Calculated properties

When gaseous RhCp(C2Me2) (name: (2-butyne)(cyclopentadienyl)rhodium) is calculated with binary-encounter-Bethe (BEB) theory on Hartree-Fock orbitals with an ωB97M-V threshold (remark: not checked against measurements; Hartree-Fock's electronic state may differ from DFT's), the total electron impact ionisation cross-section at 50 eV is 24.4 Å², the total electron impact ionisation cross-section at 70 eV is 25.8 Å², the total electron impact ionisation cross-section at 100 eV is 25.2 Å², the total electron impact ionisation cross-section at 200 eV is 20.2 Å², the total electron impact ionisation cross-section at 500 eV is 11.9 Å² and the total electron impact ionisation cross-section at 1000 eV is 7.25 Å².
When gaseous Ta(NtBu)(NEtMe)2 (name: (tert-butylimido)bis(ethylmethylamido)tantalum) is calculated with binary-encounter-Bethe (BEB) theory on Hartree-Fock orbitals with an ωB97M-V threshold (remark: not checked against measurements; Hartree-Fock's electronic state may differ from DFT's), the total electron impact ionisation cross-section at 50 eV is 35.7 Å², the total electron impact ionisation cross-section at 70 eV is 38.0 Å², the total electron impact ionisation cross-section at 100 eV is 37.0 Å², the total electron impact ionisation cross-section at 200 eV is 29.4 Å², the total electron impact ionisation cross-section at 500 eV is 17.3 Å² and the total electron impact ionisation cross-section at 1000 eV is 10.5 Å².